With DLPNO-CCSD(T)/CBS//B3LYP-D4 plus ωB97M-V/SMD solvation, we obtain for HBr attack on an In(OH)2(H2O)-PH2 cluster representing InP with In–P bond rupture in aqueous medium (3 further explicit waters, etchant at 1 mol/L, its parts already together, a path on which the metal first binds the new group) (remark: this method missed its lab check; the metal has fewer neighbors than in many solids, so may react far more easily than its film; the metal may hold too few waters; ωB97M-V's barriers on metals are below measured ones) an overall free-energy barrier ΔG‡ (25 °C, largest climb from the reactants or any earlier minimum) of 93.7 kJ/mol and a log10 of the pseudo-first-order Eyring rate constant per bond in s⁻¹ at 25 °C and 1 mol/L preassociated etchant of -3.6.
With ωB97M-V/C-PCM//B3LYP-D4, we obtain for Ge–Ge bond cleavage by water in the Ge cluster model GeH2(GeH3)-GeH3 in the aqueous phase (6 further explicit waters, in pure water, direct path with no adduct) (remark: this method missed its lab check; rough, as its top isn't a saddle; ωB97M-V's barriers for Ge and SiGe are far above those from measured etch rates) an overall free-energy barrier ΔG‡ (25 °C, largest climb from the reactants or any earlier minimum) of 177.6 kJ/mol and a base-10 logarithm of the per-bond Eyring rate (s⁻¹) in neat water at 25 °C of -18.3.